| Compound | System | Theory | Remark | Unsigned vacuum potential jump ΔV_vac between opposite faces [eV] |
|---|---|---|---|---|
| unsupported 5-cation-layer HfO2 (211) slab cleaved from the antipolar Pbca phase | hkl in the 10.0 × 5.2 × 5.0 Å cell setting, 3 HF/89 Å² adsorbed on each face | r2SCAN on r2SCAN+rVV10 geometries | not checked against measurements; sensitive to the arrangement of H | 0.00 |
| free-standing Hf0.5Zr0.5O2 slab (parent phase: monoclinic P21/c, orientation: (010), cation layers: 6) | alternately stacked Hf and Zr planes, 2 F replacing one O at a coverage of 2 substitution(s) per 27 Å² cell on each face | PBEsol on r2SCAN+rVV10 geometries | not checked against measurements | 0.74 |
| a free-standing (110) film of 10 cation layers cut from rock salt (Fm-3m) ZnO | 2×2 cell, with 3 HF taken up on each face per 51 Å² cell | r2SCAN on r2SCAN+rVV10 geometries | not checked against measurements; sensitive to the arrangement of H | 0.00 |
| a free-standing (110) film of 4 cation layers cut from rutile (P42/mnm) GeO2 | 2×1 cell, with 4 HF taken up on each face per 36 Å² cell | PBEsol on r2SCAN+rVV10 geometries | not checked against measurements; some molecules are loosely bound and turn easily; sensitive to the arrangement of H | 0.01 |
| free-standing α-PbO2-type (Pbcn) TiO2(100) slab with 6 cation layers | hkl in the 4.5 × 5.5 × 4.9 Å cell setting, 3 H2O/27 Å² adsorbed on each face | LDA on r2SCAN+rVV10 geometries | not checked against measurements; some molecules are loosely bound and turn easily; sensitive to the arrangement of H | 0.02 |
| self-standing CeO2(100) film of 6 cationic layers derived from the bulk Fm-3m fluorite structure | HCl adsorbed on both faces, 1 per 29 Å² on each | PBEsol on r2SCAN+rVV10 geometries | not checked against measurements; sensitive to the arrangement of H | 0.00 |